compound  space group  functional  mixing energy relative to Zr2TaNb5S12 and Hf2TaNb5S12 in the P1 structure [meV atom⁻¹]
HfZrTaNb5S12  P1  GFN1-xTB (tight binding)  0.476